Computed values

r2SCAN meta-GGA gives KCa₂La₂Fe₂TiSbO₁₂ in P1̄ a Debye mean of the sound speeds of 3.38 km/s, a highest sound speed in any direction of 5.97 km/s, a lowest sound speed in any direction of 2.69 km/s, an acoustic impedance of a polycrystal of 26.1 MRayl and a least lattice thermal conductivity at 300 K by Cahill's model of 0.98 W/(m K).